Simulation summary

S4I2O15 [P1] by r²SCAN+rVV10 -> electron effective mass along the b axis 0.46 m₀
NiTl3K3Br8 [R-3m] by r²SCAN+U+rVV10 -> effective mass of conduction electrons within the a–b plane 8.8 m₀, c-axis electron effective mass 5.8 m₀
CsO3 [P2_1/c] by DFT-r2SCAN -> electron effective mass along the b axis 11 m₀, effective mass mn* for electrons 10° away from the a axis 12 m₀, electron effective mass me* at 10° from the (001) normal 28 m₀
ZnKRbF4 [I4mm] by DFT-r2SCAN -> effective mass of conduction electrons within the a–b plane 0.51 m₀, c-axis electron effective mass 0.53 m₀